## (11-20) Cu<sub>3</sub>Ni<sub>2</sub>Ru<sub>2</sub> surface (R3m), 3.9 Å thick film
DFT-PBEsol results
surface energy γ: 2.52 J m⁻²

## As<sub>2</sub>Au<sub>3</sub>La (P-1)
DFT-PBEsol results
density of electronic states g(E) within roughly 0.4 eV on either side of the Fermi level: 0.215 states/eV per atom